Computed values

Crystal, Space group, Case, Theory, Result
Ba2Fe4P3Br3, Amm2, +1.5% uniaxial strain along [100], GGA-PBEsol, longest distance from P to its first shell of neighbours 2.302 Å; mean transverse strain -0.576 %
Cd4ClIP6, #5, under biaxial strain of -1.6% in the (010) plane, r²SCAN, longest distance from P to its first shell of neighbours 2.189 Å; strain normal to the (010) plane 1.443 %
AlGaNP, #25, under biaxial strain of +1% in the (001) plane, GGA-PBE, longest distance from P to its first shell of neighbours 2.324 Å; strain normal to the (001) plane -1.070 %
NbP2Ta, #7, under biaxial strain of +3% in the (001) plane, GGA-PBEsol, longest distance from P to its first shell of neighbours 2.574 Å; strain normal to the (001) plane -2.578 %
Nb3P4Ta, #5, "ε_[100] = +2%, uniaxial", GGA-PBEsol, longest distance from P to its first shell of neighbours 2.562 Å; mean transverse strain -0.451 %
AlGaIn4P6, #6, "ε_[100] = -1.5%, uniaxial", GGA-PBE, longest distance from P to its first shell of neighbours 2.581 Å; mean transverse strain 0.392 %
As3Ga4P, #38, "ε_[100] = +2.4%, uniaxial", GGA-PBE, longest distance from P to its first shell of neighbours 2.456 Å; mean transverse strain -0.516 %
CrCsP2Se7, #5, "ε_[100] = +0.5%, uniaxial", GGA-PBE, longest distance from P to its first shell of neighbours 2.331 Å; mean transverse strain -0.152 %